Simulation summary

Within DFT-HSE06, CeHf2O6 (Pmmn) is found to have a theoretical min. direct gap of 4.01 eV. Within r2SCAN+rVV10, tetragonal KNdTe4 (P4/nbm, no. 125) (remark: 4f levels left out) is found to have a theoretical min. direct gap of 1.22 eV. Within r2SCAN+rVV10, rhombohedral MnClF (R-3m, no. 166) is found to have a theoretical min. direct gap of 3.81 eV. Within DFT-HSE06, LiYTiO4 (P-421m) is found to have a theoretical min. direct gap of 4.13 eV.